{"formula": "V2AlC MAX phase", "sg": "P63/mmc", "xc": "r²SCAN", "density ρ [g/cm³]": 4.95, "formation energy with respect to competing phases [meV/atom]": -43, "cohesive energy [eV/atom]": 5.73, "electronic DOS g(EF) [per eV per atom]": 0.59, "expt.": "density 4.81 g/cm³ (polycrystal)"}
{"formula": "Tb2Ti2O5S2", "sg": "I4/mmm", "xc": "r²SCAN", "E_f [eV/atom]": -3.22}
{"formula": "Rb2BaCl6", "sg": "P-1", "xc": "r²SCAN+rVV10", "net spin moment [μ_B/atom]": 0.00}
{"formula": "LuCuIn", "sg": "P6̄2m, No. 189", "xc": "r²SCAN", "G-modulus [GPa]": 48, "modulus of elasticity [GPa]": 122}
{"formula": "MgAs₄", "sg": "P4₁2₁2, No. 92", "xc": "r²SCAN+rVV10", "calculated Eg [eV]": 1.10}
{"formula": "Cu7Au", "sg": "P4/mmm", "case": "(100) surface", "xc": "r²SCAN+rVV10", "E_surf [J/m^2]": 1.92}
{"formula": "LiNb₈O₁₄", "sg": "Pmc2₁, No. 26", "xc": "r²SCAN", "volume [Å^3/atom]": 12.3}
{"formula": "O3-type NaCrO₂", "xc": "r²SCAN+rVV10", "density ρ [g/cm³]": 4.44, "formation energy with respect to competing phases [meV/atom]": -151, "cohesive energy [eV/atom]": 4.98}
{"formula": "CaFe2O4-type BaGd₂O₄", "xc": "r²SCAN", "elongation of the equilibrium morphology": 1.1, "flatness of the crystal's equilibrium form": 1.088, "fractional area of the dominant set of symmetry-equivalent faces on the Wulff polyhedron [%]": 23, "area-averaged γ of the equilibrium crystal shape (ECS) [J/m^2]": 1.01, "formation energy E_f of 5 nm NPs [eV/atom]": -3.348, "Wulff crystal sphericity": 0.93}
{"formula": "Ta₅C₄", "sg": "C2/m, No. 12", "xc": "r²SCAN", "calculated Eg [eV]": 0.00}
{"formula": "Ag₂S", "sg": "Cmcm, No. 63", "xc": "r²SCAN", "net spin moment [μ_B/atom]": 0.00}
{"formula": "Ag₂TeF₆", "sg": "P4₂/mnm, No. 136", "xc": "r²SCAN+rVV10", "calculated Eg [eV]": 2.83}
{"formula": "Rh₇Bi₄S₄", "sg": "C2/m, No. 12", "xc": "r²SCAN+rVV10", "net spin moment [μ_B/atom]": 0.00}
{"formula": "YNi₅Si₃", "sg": "Pnma, No. 62", "xc": "r²SCAN", "volume [Å^3/atom]": 12.8}
{"formula": "Mg₅Ag₃", "sg": "I4/mcm, No. 140", "xc": "r²SCAN", "bulk modulus B0 [GPa]": 60}
{"formula": "TlAl₁₆Sb₁₅O₄₈", "sg": "R3, No. 146", "xc": "optB86b-vdW", "density ρ [g/cm³]": 4.77, "formation energy with respect to competing phases [meV/atom]": 46}
{"formula": "CrTi₇S₂₄", "sg": "Cm, No. 8", "xc": "r²SCAN+rVV10", "volume [Å^3/atom]": 18.6}
{"formula": "MgZr₂In₃", "sg": "Cmmm, No. 65", "xc": "r²SCAN", "G-modulus [GPa]": 54, "modulus of elasticity [GPa]": 133}
{"formula": "Zr₆C₂N", "sg": "P4₂/mnm, No. 136", "xc": "r²SCAN", "bulk modulus B0 [GPa]": 168}
{"formula": "YCu3Ni4O12", "sg": "Im-3", "xc": "r²SCAN", "maximum on-site magnetic moment [Bohr magnetons]": 0.90, "saturation magnetisation μ_0M_s [T]": 0.25, "magnitude of the spin polarisation of the Fermi-level density of states [%]": 100, "magnetic energy difference ΔE = E_other − EFM (lowest-energy other order) [meV per magnetic atom]": 61}
{"formula": "LiScSiO4", "sg": "Pnma", "xc": "r²SCAN+rVV10", "density ρ [g/cm³]": 3.23, "formation energy with respect to competing phases [meV/atom]": -16, "cohesive energy [eV/atom]": 6.40}
{"formula": "michenerite (BiPdTe)", "xc": "r²SCAN+rVV10", "density ρ [g/cm³]": 9.81, "formation energy with respect to competing phases [meV/atom]": -38, "cohesive energy [eV/atom]": 3.50, "electronic DOS g(EF) [per eV per atom]": 0.46, "expt.": "density 10 g/cm³ (michenerite)"}
{"formula": "defect chalcopyrite ZnGa₂S₄(100) surface", "xc": "r²SCAN", "VBM depth below vacuum [eV]": 6.50}
{"formula": "Ta₆CN₂(21̄1̄1) surface", "sg": "P3̄1m, No. 162", "xc": "r²SCAN", "E_surf [J/m^2]": 3.01}
{"formula": "UIrGa5", "sg": "P4/mmm", "xc": "r²SCAN", "E_f [eV/atom]": -0.54}
{"formula": "BaCuSb₂(131) surface", "sg": "Cmcm, No. 63", "xc": "r²SCAN+rVV10", "workfunction [eV]": 3.74}
{"formula": "ScNbB3", "sg": "Cmcm", "case": "(150) surface", "xc": "r²SCAN", "workfunction [eV]": 3.63}
{"formula": "hübnerite (MnWO₄)", "xc": "r²SCAN+U", "OH adsorption free energy [eV]": 1.19, "oxygen evolution overpotential η [V]": 0.95, "reaction free energy of the OH* → O* step [eV]": 2.18, "distance of the descriptor ΔG(*O) − ΔG(*OH) from 1.6 eV [eV]": 0.58}
{"formula": "Sc2Pt", "sg": "Pnma", "case": "(010) surface", "xc": "r²SCAN", "workfunction [eV]": 3.47}
{"formula": "In₈BiAs₇", "sg": "F4̄3m, No. 216", "xc": "r²SCAN+rVV10", "bulk modulus B0 [GPa]": 56}
{"formula": "CaMgTi₂O₆", "sg": "R3, No. 146", "xc": "r²SCAN+U", "G-modulus [GPa]": 80, "modulus of elasticity [GPa]": 204}
{"formula": "Ag2BeSiS4", "sg": "I-4", "xc": "r²SCAN", "G-modulus [GPa]": 23, "modulus of elasticity [GPa]": 64}